Calculations on an Ag-on-Al substitution in normal spinel Al$_2$MgO$_4$ with DFT-r2SCAN (remark: this charge state isn't settled) yield an Ag–O nearest-neighbour bond length for charge +1 of 2.00 Å and an Ag off-site displacement, q = +1 of 0.01 Å.